Q: What does PET-OMat-S+D3(BJ) (machine-learned potential) give for a sheet of BiScTe3 (R3m) (1 layer)?
A: The cleavage energy E_cl is 0.53 J m-2.

Q: What does vdW-DF2 give for a sheet of Ge2ZrF8 (C2/m) (1 layer)?
A: The cleavage energy E_cl is 0.39 J m-2.

Task: estimate the rVV10 result for a two-dimensional (2D) nanosheet of monoclinic SnMoSe4 (Cm) (4-layer).
Answer: cleavage energy E_cl 0.51 J m-2

Task: estimate the rev-vdW-DF2 result for a two-dimensional (2D) nanosheet of monoclinic W2S3Te (P2/m) (1-layer-thick film).
Answer: cleavage energy E_cl 0.43 J m-2

Q: What does vdW-DF-C09 give for a sheet of GeTe (P3m1) (2 layers)?
A: The cleavage energy E_cl is 0.48 J m-2.

Q: What does r2SCAN+rVV10 give for a two-dimensional (2D) nanosheet of monoclinic MnAlTe4 (P2/m) (2-layer)?
A: The cleavage energy E_cl is 0.40 J m-2.

Task: estimate the rVV10 result for a two-dimensional (2D) nanosheet of rhombohedral PtSSe (R-3m) (4-layer).
Answer: cleavage energy E_cl 0.56 J m-2

Q: What does PET-OMat-S+D3(BJ) (machine-learned potential) give for a two-dimensional (2D) nanosheet of rhombohedral InGaSSe2 (R3m) (1-layer-thick film)?
A: The cleavage energy E_cl is 0.40 J m-2.

Task: estimate the rVV10 result for a two-dimensional (2D) nanosheet of monoclinic MgAu2F8 (C2/m) (1-layer-thick film).
Answer: cleavage energy E_cl 0.36 J m-2

Task: estimate the HSE06+D3 result for a sheet of Bi2SSe2 (R3m) (2 layers).
Answer: cleavage energy E_cl 0.24 J m-2

Task: estimate the rev-vdW-DF2 result for a two-dimensional (2D) nanosheet of AA-stacked graphite (carbon) (4-layer).
Answer: cleavage energy E_cl 0.31 J m-2

Task: estimate the HSE06+D3 result for a two-dimensional (2D) nanosheet of rhombohedral vanadium(IV) selenide (R3m) (1-layer-thick film).
Answer: cleavage energy E_cl 0.31 J m-2